## lone Cu adatom on the Mg-alloyed Al(111) surface, with Mg in 25% of top-layer sites
r²SCAN+rVV10 results
remark: the added element's arrangement is assumed
shortest interatomic distance to Al at the top of the lowest hopping barrier: 2.30 Å
z<sub>TS</sub> − z<sub>top</sub>(clean) for the lowest-barrier hop: 1.46 Å
magnitude of the adatom's Hirshfeld spin moment at the transition state of the lowest-barrier hop: 0.00 Bohr magnetons